rhombohedral YCl (space group R-3m) by PBEsol -> volume 28.7 Å³ per atom